Calculated properties

crystal & system & functional & remark & result \\
\hline
clean Si0.75Ge0.25(001)-(2×1), coherently strained to the Si lattice constant (−1.0%) & reaction PH3(g) → PH2* + H* (dissociative adsorption) at the two atoms of one dimer (bare Si and bare Si), 2.36 nm² supercell & transition-state theory on RPBE//r2SCAN+rVV10 & r2SCAN+rVV10 missed its lab check on barriers; one random arrangement of the alloy & log10 of the reaction rate per free site in s⁻¹ from the gas at 1 Torr and 400 °C 1.6; log10 of the reaction rate per free site in s⁻¹ from the gas at 1 Torr and 600 °C 1.8; log10 of the reaction rate per free site in s⁻¹ from the gas at 1 Torr and 800 °C 1.9; log10 of the reaction rate per free site in s⁻¹ from the gas at 1 Torr and 1000 °C 2.1; log k (base 10, s⁻¹) referenced to the adsorbed state, T = 400 °C 7.1; log k (base 10, s⁻¹) referenced to the adsorbed state, T = 600 °C 8.4 \\
clean Ge(001)-2×1 & reaction GeH4(g) → GeH3* + H* (dissociative adsorption) at neighbouring atoms of two dimers in one row (bare Ge and bare Ge), 2.56 nm² cell & transition-state theory on rev-vdW-DF2//r2SCAN+rVV10 & r2SCAN+rVV10 missed its lab check on barriers & log10 of the reaction rate per free site in s⁻¹ from the gas at 1 Torr and 300 °C 0.0; log10 of the reaction rate per free site in s⁻¹ from the gas at 1 Torr and 400 °C 0.5; log10 of the reaction rate per free site in s⁻¹ from the gas at 1 Torr and 500 °C 0.8; log k (base 10, s⁻¹) referenced to the adsorbed state, T = 300 °C 7.3; log k (base 10, s⁻¹) referenced to the adsorbed state, T = 400 °C 8.0; log k (base 10, s⁻¹) referenced to the adsorbed state, T = 500 °C 8.5 \\
α-cristobalite SiO2(101) with 2.4 OSiMe3 and 2.4 OH per nm² & etch step (*O)Si(CH3)3 + HF(g) → *OH + SiF(CH3)3(g) (HF breaking the last Si-O back bond), 1.63 nm² cell & transition-state theory on ωB97M-V//r2SCAN+rVV10 & r2SCAN+rVV10 missed its lab check on barriers & log10 of the reaction rate per free site (s⁻¹) from the gas at 1 Torr and 25 °C -11.9; log10 of the reaction rate per free site (s⁻¹) from the gas at 1 Torr and 250 °C -5.8; log10 of the reaction rate per free site (s⁻¹) from the gas at 1 Torr and 600 °C -2.6; common logarithm of the elementary-step rate constant in s⁻¹ at 25 °C, referenced to the adsorbed state -9.6; common logarithm of the elementary-step rate constant in s⁻¹ at 250 °C, referenced to the adsorbed state -0.1; common logarithm of the elementary-step rate constant in s⁻¹ at 600 °C, referenced to the adsorbed state 5.0 \\
Si(100) 2×1 with both atoms of every dimer bearing one Cl & etch step (*Si)2SiCl2 + Cl(g) → (*Si)SiCl3 + *Si• (Cl• breaking the Si-Si back bond; once the site has reacted with 1 Cl2), 1.18 nm² supercell & transition-state theory on RPBE//r2SCAN+rVV10 & r2SCAN+rVV10 missed its lab check on barriers; includes the strain of a crowded layer; semilocal DFT tends to lower or remove radicals' barriers; the path was followed in a higher electronic state; the saddle may be that of another motion; without the halogen atom's spin-orbit coupling & log10 of the reaction rate per free site (s⁻¹) from the gas at 1 Torr and 600 °C 3.1 \\
fluorinated α-Al2O3(0001), with 15.3 F per nm² & ligand transfer F* + BCl3 → Cl* + BFCl2, which hands Cl to a top Al atom (originally bonded to 3 O and 3 F), 1.37 nm² cell & transition-state theory on rev-vdW-DF2//r2SCAN+rVV10 & r2SCAN+rVV10 missed its lab check on barriers; a surface atom is also pulled from its site & log10 of the reaction rate per free site (s⁻¹) from the gas at 1 Torr and 150 °C -26.9; log10 of the reaction rate per free site (s⁻¹) from the gas at 1 Torr and 250 °C -21.4; log10 of the reaction rate per free site (s⁻¹) from the gas at 1 Torr and 350 °C -17.6; common logarithm of the elementary-step rate constant in s⁻¹ at 150 °C, referenced to the adsorbed state -18.8; common logarithm of the elementary-step rate constant in s⁻¹ at 250 °C, referenced to the adsorbed state -12.9; common logarithm of the elementary-step rate constant in s⁻¹ at 350 °C, referenced to the adsorbed state -8.9 \\
otherwise H-covered Si(001)-2×1 & reaction GeCl4(g) → GeCl3* + Cl* (dissociative adsorption) at the two atoms of one dimer (bare Ge and bare Ge), 2.36 nm² cell & transition-state theory on rev-vdW-DF2//r2SCAN+rVV10 & r2SCAN+rVV10 missed its lab check on barriers & log10 of the reaction rate per free site in s⁻¹ from the gas at 1 Torr and 400 °C 2.9; log10 of the reaction rate per free site in s⁻¹ from the gas at 1 Torr and 600 °C 2.6; log10 of the reaction rate per free site in s⁻¹ from the gas at 1 Torr and 800 °C 2.5; log10 of the reaction rate per free site in s⁻¹ from the gas at 1 Torr and 1000 °C 2.5; log k (base 10, s⁻¹) referenced to the adsorbed state, T = 400 °C 11.0; log k (base 10, s⁻¹) referenced to the adsorbed state, T = 600 °C 11.3 \\
zinc-blende ZnS(110), with one H2S for each top Zn, a third of them split into SH and H & reaction S-H* + MoO2Cl2 → S-MoO2Cl* + HCl (first ligand exchange), 1.22 nm² supercell & transition-state theory on r2SCAN+rVV10 & this method missed its lab check on barriers; the reference surface relaxed to a lower form & log10 of the reaction rate per free site in s⁻¹ from the gas at 1 Torr and 100 °C 1.4; log10 of the reaction rate per free site in s⁻¹ from the gas at 1 Torr and 200 °C 1.2; log10 of the reaction rate per free site in s⁻¹ from the gas at 1 Torr and 300 °C 1.1; log10 of the reaction rate per free site in s⁻¹ from the gas at 1 Torr and 400 °C 1.1; log k (base 10, s⁻¹) referenced to the adsorbed state, T = 100 °C 3.6; log k (base 10, s⁻¹) referenced to the adsorbed state, T = 200 °C 5.5 \\
β-Si3N4(0001) with 6.0 NH2 and 6.0 NH per nm² & reaction N-H* + MoF6 → N-MoF5* + HF (first ligand exchange), 1.50 nm² cell & transition-state theory on rev-vdW-DF2//r2SCAN+rVV10 & r2SCAN+rVV10 missed its lab check on barriers; a lower path may exist & log10 of the reaction rate per free site in s⁻¹ from the gas at 1 Torr and 100 °C -1.1; log10 of the reaction rate per free site in s⁻¹ from the gas at 1 Torr and 200 °C -0.8; log10 of the reaction rate per free site in s⁻¹ from the gas at 1 Torr and 300 °C -0.5; log10 of the reaction rate per free site in s⁻¹ from the gas at 1 Torr and 400 °C -0.3; log k (base 10, s⁻¹) referenced to the adsorbed state, T = 100 °C 1.2; log k (base 10, s⁻¹) referenced to the adsorbed state, T = 200 °C 3.6 \\